{"compound": "rhombohedral ZrMgSr₃O₆", "space_group": "R3̄c", "method": "r²SCAN", "magnetic moment per atom [μ_B/atom]": 0.0}
{"compound": "cubic Al₂Sc₆O", "space_group": "Fm3̄m", "method": "r²SCAN", "remark": "the magnetic order is undecided", "magnetic moment per atom [μ_B/atom]": 0.0}
{"compound": "TmHfN2", "space_group": "R-3m", "method": "r²SCAN", "remark": "4f moments left out", "magnetic moment per atom [μ_B/atom]": 0.0}
{"compound": "hexagonal Mo₂Te₃Se", "space_group": "P6̄m2", "method": "r2SCAN+rVV10", "magnetic moment per atom [μ_B/atom]": 0.0}